Simulation summary

the aqueous cleavage of the Si-N bond of SiF3-NH2 (a cluster model of silicon nitride) by H3PO4, 3 further explicit waters, etchant at 1 mol/L, associative path by LC-ωPBE-D3(BJ)/SMD//B3LYP-D4 (remark: this method missed its lab check) => Gibbs free energy of association of the separated reactants into the reactant complex at 25 °C 31.0 kJ/mol, G(first intermediate, adduct) − G(separated reactants) at 25 °C 15.9 kJ/mol, G_rel of intermediate 2 (adduct, 25 °C, reference: reactants at infinite separation) -41.1 kJ/mol, TS3 free energy referenced to the free reactants (Si-O bond making, 25 °C) -11.2 kJ/mol, Gibbs energy of the third reaction intermediate (adduct) minus the summed Gibbs energies of the individual reactants at 25 °C -60.1 kJ/mol, Gibbs energy of the fourth transition state relative to the separated reactants (Si-N breaks and 4 H transfers, 25 °C) 10.8 kJ/mol
the gas-phase dissociative electron attachment e⁻ + PtO(OH) → Pt(OH) + O⁻ by B2GP-PLYP-D3(BJ)//ωB97X-D3(BJ) (remark: not checked against measurements; spin-contaminated) => thermochemical threshold at 0 K 2.89 eV
wurtzite AlN with Lu on 16.7% of the cation sites, (0001) film at +1% biaxial strain, one quasi-random Al40Lu8N48 cell by r2SCAN+rVV10 (remark: not checked against measurements) => longitudinal acoustic velocity along c (open circuit) 8.09 km s⁻¹
Hf0.5Zr0.5O2 with the monoclinic P21/c structure, La acceptors on 6.25% of the cation sublattice, O-site vacancies (1.56%) providing charge compensation, ε_xx = ε_yy = +2% referred to the polar phase's (001) plane, this phase's own lowest-energy orientation, one SQS realization, Hf15Zr15La2O63 by r2SCAN+rVV10 => effective number of nearest neighbors of La 6.1, mean La bond length 2.354 Å, effective number of nearest neighbors of Hf 6.6, mean Hf bond length 2.126 Å, effective number of nearest neighbors of Zr 6.5, mean Zr bond length 2.137 Å
Mo(110) under a methylated silica monolayer that faces it with 4 hydroxyl groups per Si8O12 cell, model low-k film by r²SCAN (remark: not checked against measurements; an idealized interface) => thermodynamic work of adhesion 0.194 J/m²
CaPd2P2 (space group I4/mmm) by r2SCAN + SOC (remark: not checked against measurements) => ballistic conductance per unit area across the (001) plane 0.656 ×10¹⁵ S/m², ballistic conductance per unit area across the (100) plane 0.485 ×10¹⁵ S/m², ballistic conductance per unit area across the (110) plane 0.497 ×10¹⁵ S/m², ballistic conductance per unit area across the (101) plane 0.532 ×10¹⁵ S/m², ballistic conductance per unit area across the (111) plane 0.512 ×10¹⁵ S/m², direction-averaged specific Sharvin conductance 0.565 ×10¹⁵ S/m²
benzaldehyde adsorbed on hydroxylated anatase TiO2(001), with 4.7 terminal OH per nm², coverage 0.78 per nm², intact by r2SCAN+rVV10 (remark: the real surface's reconstruction is left out) => E_def,surf 0.07 eV, molecular deformation energy on adsorption 0.02 eV, interaction energy of the deformed adsorbate and surface -1.03 eV, non-local van der Waals contribution to the adsorption energy -0.40 eV
h-BN (space group P63/mmc), H_{N} center by r2SCAN+rVV10 => net atomic charge of H from Bader analysis, defect charge state +2 -0.61 e, net atomic charge of H from Bader analysis, defect charge state 0 -0.68 e, net atomic charge of H from Bader analysis, defect charge state -1 -0.68 e
Mo (110), bare, reaction [C4H9O3P]H* + MoCl5 → [C4H9O3P]MoCl4* + HCl at a full inhibitor layer of butylphosphonic acid (bound by BuPO3H2 → PC4H10O3* + ½ H2; 5.9 per nm²), less one molecule per cell,, 1.54 nm² of surface per supercell by r2SCAN+rVV10 (remark: not checked against measurements; the reference layer relaxed to a lower form) => reaction energy from the separated reactants to the separated products -0.25 eV
Y-doped wurtzite Al0.83Sc0.17N with Y on 16.7% of cation sites, fully relaxed, single Al32Sc8Y8N48 SQS by r²SCAN (remark: the same calculation in r2SCAN+rVV10 missed its lab check) => high-frequency relative permittivity ε_∞ perpendicular to c 5.07, ε_∞ parallel to c 5.20
LiPtAl2 (space group Fm-3m), structure optimized with r2SCAN by LAK => Fermi velocity averaged over the Fermi surface 11.3 ×10⁵ m/s
rhombohedral LaAlO3 (space group R-3c), H migration by the interstitial mechanism, path: the lowest for long-range travel, charge +1 by HSE (remark: rough, as the host's stress is far from linear; a rival form or path lies close; an unconfirmed saddle; not checked against measurements) => lowest principal value of the elastic dipole difference, saddle point minus orientation-averaged ground state (positive = expansive) -4.7 eV, intermediate principal component of the activation elastic dipole, saddle point minus orientation-averaged ground state (positive if it expands the crystal) 1.1 eV, largest principal value of the saddle-point elastic dipole tensor relative to the orientationally averaged ground-state dipole tensor (positive for lattice expansion) 6.0 eV
InMe3 adsorbed on bare C54-TiSi2(001), intact molecule, surface coverage 0.64 nm^-2 by r2SCAN+rVV10 (remark: not checked against measurements; the thin slab distorts; the surface is metastable, as it has a lower form; at best metastable, as a reacted form is lower in r2SCAN+rVV10) => ΔE_ads (negative means binding) -1.76 eV
K + Zn system (two neutral atoms in free space), head-on impact, CM-frame energies, lowest electronic state obtained by scalar-relativistic PBE0 (remark: not checked against measurements) => minimum interatomic separation R_min in a collision at 1000 eV 0.513 Å, minimum interatomic separation R_min in a collision at 3000 eV 0.3425 Å
tetragonal (P42/nmc) ZrO2 co-doped with Gd on 6.25% and Sc on 6.25% of the cation sites, with compensating vacancies on 3.12% of the O sites, fully relaxed, single Zr28Gd2Sc2O62 SQS by r²SCAN (remark: the same calculation in r2SCAN+rVV10 missed its lab check; a more distorted form of the stress-free polar phase is lower; the tetragonal cell has distorted in this method) => energy relative to the polar orthorhombic Pca2_1 phase -14.7 meV per formula unit
w-AlN, Na_{i} center, +1 charge state, 1 × 10²⁰ defects per cm³, at 300 K within the relaxation time approximation, excluding scattering by free carriers by PBEsol (partly with r2SCAN force constants) + T-matrix and Boltzmann transport (remark: the same calculation in r2SCAN missed its lab check on dopants that give free carriers; the defect's scattering is probably a little low) => cut-off frequency below which phonon modes account for 50% of the lattice heat conduction 3.7 THz, phonon MFP at 50% thermal conductivity accumulation 490 nm
gas-phase ligand-exchange reaction IrCl(CO)3 + Zn(C2H5)2 → Ir(C2H5)(CO)3 + Zn(C2H5)Cl by transition-state theory with Eckart tunneling on PBE0-D3(BJ)//ωB97X-D3(BJ) (remark: not checked against measurements; overstated, as the saddle lies below the reactants) => log₁₀[k_∞(100 °C)/(cm³ molec⁻¹ s⁻¹)] -14.2, log₁₀[k_∞(200 °C)/(cm³ molec⁻¹ s⁻¹)] -14.6, log₁₀[k_∞(300 °C)/(cm³ molec⁻¹ s⁻¹)] -14.8, log₁₀[k_∞(400 °C)/(cm³ molec⁻¹ s⁻¹)] -15.0
the gas-phase reaction InCl2(OMe) → InCl(OMe) + Cl by PBE0-D3(BJ) => initial-state In-Cl bond length for the ligand that is lost 2.310 Å, cumulative Wiberg-Mayer bond order of the leaving ligand to the remaining fragment 0.90, relaxed force constant of the bond that breaks 215 N/m, sum of Bader atomic charges over the leaving ligand in the reactant -0.57 e, electronic dissociation energy with fragments kept at their geometries in the reactant 367 kJ/mol
B2 RuAl, Mn_{Ru} center by GGA-PBEsol (remark: not checked against measurements) => elastic dipole P, with P_ij = P δ_ij (positive for expansion of the host) 0.4 eV
Ti2N (space group P42/mnm), interstitial gold (Au_{i}) diffusion by r²SCAN (remark: not checked against measurements) => migration barrier E_m (∥ [001]) 0.56 eV, migration barrier in all three dimensions 2.15 eV, dissolution energy of Au at the rate-limiting saddle point (reference: bulk gold) 5.43 eV
ZnO:Hf (P63mc, [Hf] = 1.2×10²¹ cm⁻³, 2.78% of Zn sites), periodically repeated neutral dopants, lattice constants fixed at the undoped r2SCAN values, no SOC by HSE06 on r2SCAN geometries (remark: this method missed its lab check) => calculated bandgap shift of the undoped host with the same number of added electrons and a uniform compensating background -0.243 eV, absorption-edge blueshift for the pristine host with as many added electrons and a uniform compensating background 1.733 eV, optical effective mass for the same electron doping modelled by a uniform neutralising background instead of dopants 0.514 m_e, unscreened plasma frequency of the undoped host with the same number of electrons in a jellium background 2.51 eV
clean Ru(0001) compared with amorphous SiO2 with an OH density of 4.1 nm⁻², initial uptake of (1-ethyl-1,4-cyclohexadiene)(ethylbenzene)ruthenium with no inhibitor, P_prec = 10 Pa by transition-state theory on r2SCAN+rVV10 (no better than guessing on published processes) (remark: this method missed its lab check on sticking probabilities; first steps on ideal surfaces, not a film's selectivity; one patch of a glass that a learned potential made; the limits are for a further step that takes 1 s or no time; the reference surface relaxed to a lower form; the slab has a lower form; this approach missed its lab check on selectivity; uptake on Ru(0001) may be too high; uptake on SiO2 is rough) => lower bound on log10 of the ratio of uptake rates, Ru(0001) to SiO2, at 150 °C 0.0, lower bound on log10 of the ratio of uptake rates, Ru(0001) to SiO2, at 250 °C 0.2, lower bound on log10 of the ratio of uptake rates, Ru(0001) to SiO2, at 350 °C 0.9, upper bound for the uptake rate on Ru(0001) relative to that on SiO2, as log10, at 150 °C 4.4, upper bound for the uptake rate on Ru(0001) relative to that on SiO2, as log10, at 250 °C 7.4, upper bound for the uptake rate on Ru(0001) relative to that on SiO2, as log10, at 350 °C 8.5
gaseous RuH(SiHCl2)(PhEt), PhEt: ethylbenzene by ωB97X-D3(BJ) => total dipole moment 4.24 D
α-cristobalite SiO2(101) with 4.9 single silanols per nm², O atom (in C2H7HfO3; bonded to C and Hf; accepting an H bond from O; one of 2 alike) of the adsorbed product of the step O-Hf(OMe)3* + H2O → O-Hf(OH)(OMe)2* + MeOH (earlier: Hf(OMe)4 monomer binds at O-H and loses OMe as MeOH), coverage 0.61 per nm² by r2SCAN on r2SCAN+rVV10 geometries (remark: the product may have lower forms) => net Bader charge of the oxygen atom in the ground state -1.22 e, Bader charge on O in the core-hole state, including the charge of the hole -0.70 e, screening electrons gained by the adsorbate with the core hole (Bader count, which overstates charge transfer) 0.15, max–min spread in initial-state O 1s chemical shifts among like atoms 0.06 eV